Calculated properties

Task: estimate the r2SCAN result for Zn$_{5}$Cu$_{4}$Zr$_{2}$ in Fmmm, orthorhombic.
Answer: colour parameter L* 83, CIE 1976 a* coordinate -1, b* (CIELAB color) 9 and C* 9

Task: estimate the r2SCAN+rVV10 result for Er$_{2}$HoCs$_{3}$Te$_{6}$ in C2/m, monoclinic.
Answer: electron effective mass along b 0.39 mₑ, electron effective mass along [100] 0.39 mₑ and conduction-band effective mass normal to the (001) plane 0.58 mₑ